Boltzmann equation in PET-MAD, on a structure that the potential relaxed and DFT didn't gives rhombohedral Ge2Se3 (space group R-3m, No. 166) (temperature: 300, grain: 20) an average phonon linewidth-to-frequency ratio at room temperature from the Boltzmann transport equation with a machine-learned interatomic potential of 2.26 %, a fractional contribution of the wave-like channel to κph at room temperature from the BTE using a machine-learning potential (MLP) of 4.07 %, a fraction of the scattering of heat-carrying phonons arising from four-phonon (4ph) processes at room temperature in a Boltzmann transport calculation with a machine learning interatomic potential (MLIP) of 6.9 % and a MLIP-BTE mean free path Λ50 at 50% thermal conductivity accumulation at room temperature of 13.7 nm.

Boltzmann equation in PET-MAD, on a structure that the potential relaxed and DFT didn't gives VCoB3 (space group Cmcm) (temperature: 300) an average phonon linewidth-to-frequency ratio at room temperature from the Boltzmann transport equation with a machine-learned interatomic potential of 0.53 %, a fractional contribution of the wave-like channel to κph at room temperature from the BTE using a machine-learning potential (MLP) of 0.41 %, a fraction of the scattering of heat-carrying phonons arising from four-phonon (4ph) processes at room temperature in a Boltzmann transport calculation with a machine learning interatomic potential (MLIP) of 4.2 % and a MLIP-BTE mean free path Λ50 at 50% thermal conductivity accumulation at room temperature of 89.1 nm.

Boltzmann equation in PET-OMat, on a structure that the potential relaxed and DFT didn't gives tetragonal CuNiMnO4 (space group P4_322, No. 95) (temperature: 300, grain: 20) an average phonon linewidth-to-frequency ratio at room temperature from the Boltzmann transport equation with a machine-learned interatomic potential of 1.70 %, a fractional contribution of the wave-like channel to κph at room temperature from the BTE using a machine-learning potential (MLP) of 6.82 %, a fraction of the scattering of heat-carrying phonons arising from four-phonon (4ph) processes at room temperature in a Boltzmann transport calculation with a machine learning interatomic potential (MLIP) of 5.4 % and a MLIP-BTE mean free path Λ50 at 50% thermal conductivity accumulation at room temperature of 52.3 nm.

Boltzmann equation in PET-OMat, on a structure that the potential relaxed and DFT didn't gives trigonal MnHfCl6 (space group P-31c, No. 163) (temperature: 300) an average phonon linewidth-to-frequency ratio at room temperature from the Boltzmann transport equation with a machine-learned interatomic potential of 7.00 %, a fractional contribution of the wave-like channel to κph at room temperature from the BTE using a machine-learning potential (MLP) of 10.00 %, a fraction of the scattering of heat-carrying phonons arising from four-phonon (4ph) processes at room temperature in a Boltzmann transport calculation with a machine learning interatomic potential (MLIP) of 18.0 % and a MLIP-BTE mean free path Λ50 at 50% thermal conductivity accumulation at room temperature of 18.8 nm.

Boltzmann equation in PET-OMat, on a structure that the potential relaxed and DFT didn't predicts that MgV3O7 (space group Pnma) (temperature: 300, grain: 20) has an average phonon linewidth-to-frequency ratio at room temperature from the Boltzmann transport equation with a machine-learned interatomic potential of 2.18 %, a fractional contribution of the wave-like channel to κph at room temperature from the BTE using a machine-learning potential (MLP) of 14.42 %, a fraction of the scattering of heat-carrying phonons arising from four-phonon (4ph) processes at room temperature in a Boltzmann transport calculation with a machine learning interatomic potential (MLIP) of 10.8 % and a MLIP-BTE mean free path Λ50 at 50% thermal conductivity accumulation at room temperature of 16.1 nm.

Boltzmann equation in PET-OMat, on a structure that the potential relaxed and DFT didn't gives monoclinic Nd2MnPdO6 (space group P2_1/c, No. 14) (temperature: 300) an average phonon linewidth-to-frequency ratio at room temperature from the Boltzmann transport equation with a machine-learned interatomic potential of 2.60 %, a fractional contribution of the wave-like channel to κph at room temperature from the BTE using a machine-learning potential (MLP) of 10.00 %, a fraction of the scattering of heat-carrying phonons arising from four-phonon (4ph) processes at room temperature in a Boltzmann transport calculation with a machine learning interatomic potential (MLIP) of 5.0 % and a MLIP-BTE mean free path Λ50 at 50% thermal conductivity accumulation at room temperature of 32.9 nm.

Boltzmann equation in PET-OMat, on a structure that the potential relaxed and DFT didn't predicts that cubic LaCu7O12 (space group Im-3, No. 204) (temperature: 300) has an average phonon linewidth-to-frequency ratio at room temperature from the Boltzmann transport equation with a machine-learned interatomic potential of 1.75 %, a fractional contribution of the wave-like channel to κph at room temperature from the BTE using a machine-learning potential (MLP) of 7.88 %, a fraction of the scattering of heat-carrying phonons arising from four-phonon (4ph) processes at room temperature in a Boltzmann transport calculation with a machine learning interatomic potential (MLIP) of 3.8 % and a MLIP-BTE mean free path Λ50 at 50% thermal conductivity accumulation at room temperature of 40.0 nm.

Boltzmann equation in PET-OMat, on a structure that the potential relaxed and DFT didn't predicts that Gd3ScO6 (space group Ia-3) (temperature: 300) has an average phonon linewidth-to-frequency ratio at room temperature from the Boltzmann transport equation with a machine-learned interatomic potential of 2.95 %, a fractional contribution of the wave-like channel to κph at room temperature from the BTE using a machine-learning potential (MLP) of 12.02 %, a fraction of the scattering of heat-carrying phonons arising from four-phonon (4ph) processes at room temperature in a Boltzmann transport calculation with a machine learning interatomic potential (MLIP) of 3.2 % and a MLIP-BTE mean free path Λ50 at 50% thermal conductivity accumulation at room temperature of 61.7 nm.

Boltzmann equation in PET-OMat, on a structure that the potential relaxed and DFT didn't predicts that tetragonal Nd2SnTe (space group I4_1/amd, No. 141) (temperature: 300) has an average phonon linewidth-to-frequency ratio at room temperature from the Boltzmann transport equation with a machine-learned interatomic potential of 0.53 %, a fractional contribution of the wave-like channel to κph at room temperature from the BTE using a machine-learning potential (MLP) of 2.17 %, a fraction of the scattering of heat-carrying phonons arising from four-phonon (4ph) processes at room temperature in a Boltzmann transport calculation with a machine learning interatomic potential (MLIP) of 12.9 % and a MLIP-BTE mean free path Λ50 at 50% thermal conductivity accumulation at room temperature of 46.0 nm.

Boltzmann equation in PET-OMat, on a structure that the potential relaxed and DFT didn't predicts that MgV4O10 (space group P-1) (temperature: 300) has an average phonon linewidth-to-frequency ratio at room temperature from the Boltzmann transport equation with a machine-learned interatomic potential of 2.20 %, a fractional contribution of the wave-like channel to κph at room temperature from the BTE using a machine-learning potential (MLP) of 7.00 %, a fraction of the scattering of heat-carrying phonons arising from four-phonon (4ph) processes at room temperature in a Boltzmann transport calculation with a machine learning interatomic potential (MLIP) of 5.0 % and a MLIP-BTE mean free path Λ50 at 50% thermal conductivity accumulation at room temperature of 35.9 nm.

Boltzmann equation in PET-MAD, on a structure that the potential relaxed and DFT didn't gives monoclinic Ag2CdSiTeSe3 (space group Cm, No. 8) (temperature: 300) an average phonon linewidth-to-frequency ratio at room temperature from the Boltzmann transport equation with a machine-learned interatomic potential of 9.25 %.

Boltzmann equation in PET-MAD, on a structure that the potential relaxed and DFT didn't predicts that chalcopyrite CdSnAs2 (temperature: 300) has an average phonon linewidth-to-frequency ratio at room temperature from the Boltzmann transport equation with a machine-learned interatomic potential of 1.46 %, a fractional contribution of the wave-like channel to κph at room temperature from the BTE using a machine-learning potential (MLP) of 1.31 %, a fraction of the scattering of heat-carrying phonons arising from four-phonon (4ph) processes at room temperature in a Boltzmann transport calculation with a machine learning interatomic potential (MLIP) of 16.5 % and a MLIP-BTE mean free path Λ50 at 50% thermal conductivity accumulation at room temperature of 293.3 nm.

Boltzmann equation in PET-OMat, on a structure that the potential relaxed and DFT didn't predicts that tetragonal ZnMnSnO4 (space group P4_122, No. 91) (temperature: 300) has an average phonon linewidth-to-frequency ratio at room temperature from the Boltzmann transport equation with a machine-learned interatomic potential of 1.97 %, a fractional contribution of the wave-like channel to κph at room temperature from the BTE using a machine-learning potential (MLP) of 4.87 %, a fraction of the scattering of heat-carrying phonons arising from four-phonon (4ph) processes at room temperature in a Boltzmann transport calculation with a machine learning interatomic potential (MLIP) of 4.8 % and a MLIP-BTE mean free path Λ50 at 50% thermal conductivity accumulation at room temperature of 102.5 nm.

Boltzmann equation in PET-OMat, on a structure that the potential relaxed and DFT didn't predicts that triclinic MgMn2(PO4)2 (space group P-1, No. 2) (temperature: 300) has an average phonon linewidth-to-frequency ratio at room temperature from the Boltzmann transport equation with a machine-learned interatomic potential of 2.94 %, a fractional contribution of the wave-like channel to κph at room temperature from the BTE using a machine-learning potential (MLP) of 9.13 %, a fraction of the scattering of heat-carrying phonons arising from four-phonon (4ph) processes at room temperature in a Boltzmann transport calculation with a machine learning interatomic potential (MLIP) of 7.7 % and a MLIP-BTE mean free path Λ50 at 50% thermal conductivity accumulation at room temperature of 15.2 nm.

Boltzmann equation in PET-OMat, on a structure that the potential relaxed and DFT didn't gives monoclinic EuGd2Te4 (space group P2/m, No. 10) (temperature: 300) an average phonon linewidth-to-frequency ratio at room temperature from the Boltzmann transport equation with a machine-learned interatomic potential of 1.42 %, a fractional contribution of the wave-like channel to κph at room temperature from the BTE using a machine-learning potential (MLP) of 4.08 %, a fraction of the scattering of heat-carrying phonons arising from four-phonon (4ph) processes at room temperature in a Boltzmann transport calculation with a machine learning interatomic potential (MLIP) of 10.8 % and a MLIP-BTE mean free path Λ50 at 50% thermal conductivity accumulation at room temperature of 16.1 nm.

Boltzmann equation in PET-OMat, on a structure that the potential relaxed and DFT didn't gives orthorhombic Ni3V2O8 (space group Cmce, No. 64) (temperature: 300) an average phonon linewidth-to-frequency ratio at room temperature from the Boltzmann transport equation with a machine-learned interatomic potential of 1.64 %, a fractional contribution of the wave-like channel to κph at room temperature from the BTE using a machine-learning potential (MLP) of 4.48 %, a fraction of the scattering of heat-carrying phonons arising from four-phonon (4ph) processes at room temperature in a Boltzmann transport calculation with a machine learning interatomic potential (MLIP) of 3.5 % and a MLIP-BTE mean free path Λ50 at 50% thermal conductivity accumulation at room temperature of 48.8 nm.